transition-state theory on optB88-vdW//r²SCAN+rVV10 predicts that the reaction O-H* + AlMe2(OiPr) → O-AlMe(OiPr)* + CH4 (AlMe2(OiPr) = isopropoxodimethylaluminium) at a full inhibitor layer of (dimethylamino)trimethylsilane (bound by SiMe3(NMe2) + H* → SiC3H9* + C2H7N; 2.8 per nm²), less one molecule per cell, on amorphous SiO$_{2}$ with 4.1×10¹⁴ OH/cm² (1.45 nm² cell, gas at 10 Pa) (remark: not checked against measurements; an unconfirmed saddle; one patch of a glass that a learned potential made; the separated products may be too high; the slab has a lower form; with estimated vibrations) has a log10 of the net rate per site in s⁻¹, ignoring competing reactions (150 °C) of 3.5, a log10 of the net rate per site in s⁻¹, ignoring competing reactions (250 °C) of 2.3 and a log10 of the net rate per site in s⁻¹, ignoring competing reactions (350 °C) of 1.5.